DFT results

chalcopyrite BCuS2
functional: r²SCAN+D4
average electronic part of the relative permittivity: 7.808
long-wavelength refractive index n_∞ averaged over polarisation directions: 2.794

Ca2F2S in P-3m1
functional: r²SCAN+D3(BJ)-ATM
average electronic part of the relative permittivity: 3.173
long-wavelength refractive index n_∞ averaged over polarisation directions: 1.781
optical birefringence (extraordinary minus ordinary): -0.081

AsBePSn in Cc
functional: PBEsol
remark: doubtful
average electronic part of the relative permittivity: 12.40
long-wavelength refractive index n_∞ averaged over polarisation directions: 3.522

GeO8Sc4 in C2/m
functional: r²SCAN+D3(BJ)
average electronic part of the relative permittivity: 4.080
long-wavelength refractive index n_∞ averaged over polarisation directions: 2.020

Br2ClCs2IPb in I4mm
functional: LDA
remark: doubtful
average electronic part of the relative permittivity: 3.829
long-wavelength refractive index n_∞ averaged over polarisation directions: 1.957

GeN4Sc2Zn in I-4, +1.6% biaxial strain in the (110) plane
functional: r²SCAN+D3(BJ)-ATM
average electronic part of the relative permittivity: 6.101
long-wavelength refractive index n_∞ averaged over polarisation directions: 2.470

KTaO3 in Pm-3m, started as Pm-3m
functional: PBEsol
average electronic part of the relative permittivity: 5.452
long-wavelength refractive index n_∞ averaged over polarisation directions: 2.335
optical birefringence (extraordinary minus ordinary): 0.000
observed: electronic permittivity = 4.592, refractive index = 2.24 (cubic perovskite, single crystal, paraelectric phase)

Ca4O5Zn in I4
functional: PBEsol+U
average electronic part of the relative permittivity: 4.072
long-wavelength refractive index n_∞ averaged over polarisation directions: 2.018
optical birefringence (extraordinary minus ordinary): -0.015

NaIrS2 in R3m
functional: r²SCAN+D3(BJ)-ATM
average electronic part of the relative permittivity: 8.482
long-wavelength refractive index n_∞ averaged over polarisation directions: 2.912

SrCaC2O6 in R-3
functional: PBEsol
average electronic part of the relative permittivity: 2.739
long-wavelength refractive index n_∞ averaged over polarisation directions: 1.655
optical birefringence (extraordinary minus ordinary): -0.185

Be3SeTe4Zn2 in R3m, -0.75% uniaxial strain along [11-20]
functional: PBEsol
remark: doubtful
average electronic part of the relative permittivity: 7.846
long-wavelength refractive index n_∞ averaged over polarisation directions: 2.801

AuCsHgTe2 in Cmme
functional: r2SCAN
average electronic part of the relative permittivity: 6.666
long-wavelength refractive index n_∞ averaged over polarisation directions: 2.582

Cl4InK in I-4
functional: AK13
average electronic part of the relative permittivity: 2.218
long-wavelength refractive index n_∞ averaged over polarisation directions: 1.489
optical birefringence (extraordinary minus ordinary): -0.011

AsLaS2 in Cm
functional: PBEsol
remark: doubtful
average electronic part of the relative permittivity: 7.819
long-wavelength refractive index n_∞ averaged over polarisation directions: 2.796

Ag3K3P2 in R-3m
functional: r2SCAN
average electronic part of the relative permittivity: 6.823
long-wavelength refractive index n_∞ averaged over polarisation directions: 2.612

AsBiCa2K2 in P4mm
functional: PBEsol
remark: doubtful
average electronic part of the relative permittivity: 6.662
long-wavelength refractive index n_∞ averaged over polarisation directions: 2.581

Ba4FIN2 in R-3m
functional: PBEsol
remark: doubtful
average electronic part of the relative permittivity: 5.899
long-wavelength refractive index n_∞ averaged over polarisation directions: 2.429

Br6HfLi2 in R-3
functional: PBEsol
average electronic part of the relative permittivity: 3.750
long-wavelength refractive index n_∞ averaged over polarisation directions: 1.937
optical birefringence (extraordinary minus ordinary): -0.145

NaLaLi2Cl6 in R3
functional: r2SCAN
average electronic part of the relative permittivity: 2.828
long-wavelength refractive index n_∞ averaged over polarisation directions: 1.681
optical birefringence (extraordinary minus ordinary): -0.018

AuCs5O2Se in P4/mmm
functional: PBEsol
average electronic part of the relative permittivity: 3.729
long-wavelength refractive index n_∞ averaged over polarisation directions: 1.931

AsCu6N in Fm-3m
functional: SOGGA11
remark: doubtful
average electronic part of the relative permittivity: 12.04
long-wavelength refractive index n_∞ averaged over polarisation directions: 3.470

Cl5K2STa in I4mm, on the lattice of Rb2TaSCl5
functional: N12
average electronic part of the relative permittivity: 3.047
long-wavelength refractive index n_∞ averaged over polarisation directions: 1.746
optical birefringence (extraordinary minus ordinary): 0.065

AlAs3Ga3P in Pmm2, -3% biaxial strain in the (001) plane
functional: PBEsol
remark: doubtful
average electronic part of the relative permittivity: 11.61
long-wavelength refractive index n_∞ averaged over polarisation directions: 3.407

CsRbS in P4/nmm
functional: PBEsol
average electronic part of the relative permittivity: 3.937
long-wavelength refractive index n_∞ averaged over polarisation directions: 1.984
optical birefringence (extraordinary minus ordinary): 0.042